- Rh2Cu3Pt3 [C222]: r²SCAN mean atomic volume 13.6 Å³ per atom